DFT results

Task: estimate the LDA result for the (001) surface of Ti2NbCo3 (space group Imma) (17.6 Å film) (remark: doubtful: it includes the strain energy of another functional's geometry).
Answer: surface energy 2.89 J/m²

Q: What does r²SCAN give for a Ti-on-Pt substitution (next to 2 Cu and 10 Pt) in Pt-Cu compound Pt<sub>7</sub>Cu (space group Fm-3m) (1 in every 28 substituted)?
A: The substitution energy is -3.54 eV.

Task: estimate the vdW-DF3-opt1 result for neutral antisite Al on the As sublattice (site 2 of 3) in InAl<sub>5</sub>N<sub>3</sub>As<sub>3</sub> (space group Cm) (vs. pure elements, 36 atoms/cell) (remark: doubtful: it includes the strain energy of another functional's geometry).
Answer: defect formation energy 2.25 eV

Q: What does r2SCAN+D3(BJ) give for CaMg5Y4 (space group P4/mmm)?
A: The density of states within about 0.4 eV of the Fermi level is 0.920 states/eV per atom.

Task: estimate the RS-DDH result for Mg substituting for Si in CdI2-type SiS2 (space group P-3m1) (4.17% Mg).
Answer: calculated widest gap near the Fermi level 1.663 eV

Q: What does GGA-PBEsol give for a neutral Ga monovacancy (11-fold site) in Mn-Ga compound Mn<sub>3</sub>Ga<sub>4</sub> (space group R-3m) (28-atom supercell)?
A: The mean outward shift of the defect site's first shell of neighbours is -0.035 Å and the largest shift of a host atom is 0.096 Å.

Q: What does GGA-PBEsol give for barium strontium cobalt oxide (BaSrCo<sub>3</sub>O<sub>5</sub>) (space group Imm2)?
A: The volume is 12.6 Å³ per atom.

Q: What does r²SCAN give for Sr2Au3Al (space group Pmm2)?
A: The volume is 25.5 Å³ per atom.

Q: What does GGA-PBEsol give for a neutral O monovacancy (next to 2 Cr and 1 Mn) in MnCr<sub>2</sub>TeO<sub>8</sub> (space group Cmmm) (24-atom supercell) (remark: not the ground state)?
A: The density of states within about 0.4 eV of the Fermi level is 0.364 states/eV per atom, the spin polarisation near the Fermi level is 56.45 %, the net spin moment of the cell is 16.34 μB and the largest spin moment on one atom is 2.640 μB.

Task: estimate the r²SCAN result for an Al-on-Ga substitution in In-Ga-Bi compound In<sub>3</sub>GaBi<sub>4</sub> (space group P-43m) (1 in every 4 substituted).
Answer: density of states within about 0.4 eV of the Fermi level 0.384 states/eV per atom

Q: What does AM05 give for a Si-on-P substitution in GaB<sub>4</sub>P<sub>4</sub>Sb (space group I-4) (1 in every 16 substituted) (remark: doubtful: it includes the strain energy of another functional's geometry)?
A: The substitution energy is 1.57 eV.

Task: estimate the TASK result for L11 PtCu (space group R-3m).
Answer: density of states within about 0.4 eV of the Fermi level 0.446 states/eV per atom